Compound, Symmetry, Case, Theory, Result
orthorhombic MoW2C, "Cmcm, no. 63", -, r2SCAN, DOS near E_F (about ±0.2 eV) 0.513 states/eV per atom
trigonal Ga4NP2As, "P3m1, no. 156", "P3m1 chemical order, 30% hetero-pairs", r2SCAN, mass density 4.805 g/cc; ⟨d_NN⟩ 2.224 angstrom; a-axis length 3.735 angstrom; c 24.59 angstrom